Computed values

formula  system  theory  remark  thermochemical threshold energy at 0 K [eV]
the gas-phase dissociative ionization e⁻ + TiEtCl → TiCl + C2H5⁺ + 2 e⁻  -  ωB97M-V//ωB97X-D3(BJ)  not checked against measurements  10.54
gas-phase dissociative ionization e⁻ + RuCp(allyl)(CO) → RuCp(CO) + allyl⁺ + 2 e⁻  -  B2GP-PLYP-D3(BJ)//ωB97X-D3(BJ)  not checked against measurements  11.93
the gas-phase dissociative ionization e⁻ + nBuNH2 → nBu + NH2⁺ + 2 e⁻  parent molecule: butylamine  PBE0-D3(BJ)//ωB97X-D3(BJ)  -  14.60
gas-phase dissociative electron attachment e⁻ + In(OiPr)2 → In(OiPr)⁻ + OiPr  -  ωB97M-V//ωB97X-D3(BJ)  not checked against measurements  1.05
the gas-phase dissociative electron attachment e⁻ + SeHCl → SeH⁻ + Cl  -  PBE0-D3(BJ)//ωB97X-D3(BJ)  not checked against measurements  0.47
electron ionization of gaseous In(SH)2 with neutral loss of In(SH) to leave SH⁺ and 2 free electrons  -  r2SCAN-D4//ωB97X-D3(BJ)  not checked against measurements  11.91
the gas-phase dissociative electron attachment e⁻ + Sn(hmds) → Sn + hmds⁻  hmds: bis(trimethylsilyl)amido  r2SCAN-D4//ωB97X-D3(BJ)  not checked against measurements; an atom's spin-orbit lowering may be too small  0.66
gas-phase ion-pair formation e⁻ + F2 → F⁺ + F⁻ + e⁻  parent molecule: fluorine  B2GP-PLYP-D3(BJ)//ωB97X-D3(BJ)  not checked against measurements  15.34